Zn<sub>3</sub>Pd<sub>2</sub>Sc<sub>3</sub> (P-62m) was studied in DFT-PBEsol, where its density of states within about 0.2 eV of the Fermi level equals 0.638 states/eV per atom, its shear modulus (Hill average) equals 34.16 GPa, its Young's modulus (Hill average) equals 91.53 GPa, its elastic constant C11 equals 141.0 GPa, its elastic constant C12 equals 77.03 GPa and its elastic constant C13 equals 74.85 GPa.
Within r2SCAN+rVV10, a (10-10) surface slab of TlYMg (thickness ~13 Å, Au replacing the outermost Tl atoms) is found to have a density of states within about 0.2 eV of the Fermi level of 0.417 states/eV per atom.
Within DFT-PBEsol, Al<sub>4</sub>Ni(110) surface (I4/mmm) (7.8-Å-thick slab) (remark: doubtful) is found to have a density of states within about 0.2 eV of the Fermi level of 0.570 states/eV per atom.
Within TASK, SnNiCuAg (Ama2) is found to have a density of states within about 0.2 eV of the Fermi level of 0.359 states/eV per atom.
Within LDA+SOC, ZrCr<sub>2</sub>S<sub>4</sub>(001) surface (C2/m) (5.4-Å-thick slab) is found to have a density of states within about 0.2 eV of the Fermi level of 0.725 states/eV per atom, a largest spin moment on one atom of 1.404 μB and a largest orbital moment on one atom, in size of 0.005 μB.
PdRhY<sub>2</sub>(110) surface (Fm-3m) (7.3-Å-thick slab) was studied in mBEEF (remark: doubtful), where its density of states within about 0.2 eV of the Fermi level equals 0.732 states/eV per atom.
Within DFT-PBEsol, Ni<sub>3</sub>CoRu<sub>2</sub>(11-20) surface (P3m1) (5.2-Å-thick slab) is found to have a density of states within about 0.2 eV of the Fermi level of 1.720 states/eV per atom, a spin polarisation near the Fermi level of -45.06 % and a largest spin moment on one atom of 1.823 μB.
Within DFT-PBEsol, FeCaC (P4/nmm) is found to have a density of states within about 0.2 eV of the Fermi level of 0.591 states/eV per atom, a shear modulus (Hill average) of 45.51 GPa, a Young's modulus (Hill average) of 111.5 GPa, an elastic constant C11 of 206.3 GPa, an elastic constant C12 of 33.31 GPa and an elastic constant C13 of 21.60 GPa.
Sn<sub>4</sub>Ni (P4/nbm) was studied in DFT-PBEsol, where its density of states within about 0.2 eV of the Fermi level equals 0.509 states/eV per atom.
Within MS1, Ti<sub>2</sub>ScN<sub>2</sub>(010) surface (Immm) (6.2-Å-thick slab) is found to have a density of states within about 0.2 eV of the Fermi level of 0.533 states/eV per atom.
Ru<sub>2</sub>LaSiAs(100) surface (I4mm) (8.4-Å-thick slab) was studied in r2SCAN+SOC, where its density of states within about 0.2 eV of the Fermi level equals 0.461 states/eV per atom.
Within DFT-PBEsol, the (110) surface of HfRhCoGa (F-43m) (6.5 Å film) is found to have a density of states within about 0.2 eV of the Fermi level of 0.651 states/eV per atom and a largest spin moment on one atom of 0.000 μB.
The (100) surface of CeOsSi3 (I4mm) (6.2 Å film) was studied in mBEEF, where its density of states within about 0.2 eV of the Fermi level equals 1.152 states/eV per atom.
Within MS-B86bl, the (10-11) surface of Y3Co2 (P-3m1) (9.8 Å film) is found to have a density of states within about 0.2 eV of the Fermi level of 0.740 states/eV per atom.
A (100) film of ZrCo2P2 (about 7 Å thick (on the ordered crystal's own axes)) was studied in hybrid DFT (HSE06), where its density of states within about 0.2 eV of the Fermi level equals 0.299 states/eV per atom, its spin polarisation near the Fermi level equals -6.47 % and its largest spin moment on one atom equals 1.286 μB.
Within DFT (r2SCAN), a (11-20) film of Mn2ZnC (about 8 Å thick (on the ordered crystal's own axes), with Cu for the outermost Mn) is found to have a density of states within about 0.2 eV of the Fermi level of 0.357 states/eV per atom, a spin polarisation near the Fermi level of 3.73 % and a largest spin moment on one atom of 2.406 μB.
Fe<sub>5</sub>O<sub>8</sub>(110) surface (C2/m) (9.5-Å-thick slab) was studied in r2SCAN+rVV10, where its density of states within about 0.2 eV of the Fermi level equals 0.222 states/eV per atom, its spin polarisation near the Fermi level equals -99.96 % and its largest spin moment on one atom equals 3.986 μB.
Within optB88-vdW, MoWGe<sub>2</sub> (P-6m2) is found to have a density of states within about 0.2 eV of the Fermi level of 0.341 states/eV per atom and a mean Fermi velocity of 4.325 10⁵ m/s.
Within HISS, NiRh<sub>2</sub>Ge(110) surface (Fm-3m) (4.2-Å-thick slab) (remark: doubtful: the cells may be in different spin or electronic states, so their differences needn't come from the stated change) is found to have a density of states within about 0.2 eV of the Fermi level of 0.246 states/eV per atom, a spin polarisation near the Fermi level of 21.04 % and a largest spin moment on one atom of 1.503 μB.
SnPd<sub>4</sub>Sc<sub>2</sub>Mg(11-20) surface (R-3m) (9.1-Å-thick slab) was studied in DFT-PBEsol, where its density of states within about 0.2 eV of the Fermi level equals 0.512 states/eV per atom.
Within SG4, Al<sub>2</sub>Cu<sub>3</sub>Ti(10-10) surface (P6<sub>3</sub>/mmc) (3.5-Å-thick slab) is found to have a density of states within about 0.2 eV of the Fermi level of 0.803 states/eV per atom.
Pt<sub>2</sub>RhGe<sub>4</sub>(010) surface (C2/m) (6.7-Å-thick slab) was studied in DFT-PBEsol, where its density of states within about 0.2 eV of the Fermi level equals 0.458 states/eV per atom.
Pd<sub>3</sub>FeTi<sub>4</sub> (P4/mmm) was studied in HSE12s, where its density of states within about 0.2 eV of the Fermi level equals 0.662 states/eV per atom.
Within r2SCAN+rVV10, Al<sub>3</sub>RhIr<sub>2</sub>Hf<sub>3</sub>(10-10) surface (P-62m) (12.4-Å-thick slab) is found to have a density of states within about 0.2 eV of the Fermi level of 0.592 states/eV per atom.